DFT results

| formula | space group | functional | offset of the lowest direct gap above the band gap computed with DD-r²SCANH [eV] |
|---|---|---|---|
| tetragonal strontium gallium niobium oxide (Sr2GaNbO6) | I4/m | DD-r2SCANH with spin-orbit coupling | 0.00 |
| orthorhombic sodium platinum gallium oxide (NaPtGaO4) | Imma | DD-r2SCANH with spin-orbit coupling | 0.14 |
| tetragonal As2GeMg | I-42d | DD-r2SCANH with spin-orbit coupling | 0.00 |
| Be2Si2As3P | C2 | DD-r2SCANH with spin-orbit coupling | 0.08 |
| BaMg2O3 | Immm | DD-r2SCANH with spin-orbit coupling | 0.28 |
| perovskite O3ScY | - | DD-r2SCANH with spin-orbit coupling | 0.00 |
| tetragonal As2Ba5O2 | P4/mmm | DD-r2SCANH with spin-orbit coupling | 0.00 |
| hexagonal lutetium tantalum oxide (LuTa7O19) | P-6c2 | DD-r2SCANH with spin-orbit coupling | 0.09 |
| CaLu2O4 | Cmcm | DD-r2SCANH with spin-orbit coupling | 0.21 |
| hexagonal O2SSc2 | P63/mmc | DD-r2SCANH | 0.64 |
| monoclinic thallium scandium selenide (Tl3ScSe3) | P21/m | DD-r2SCANH with spin-orbit coupling | 0.75 |
| triclinic AsIn3Se6 | P-1 | DD-r2SCANH with spin-orbit coupling | 0.51 |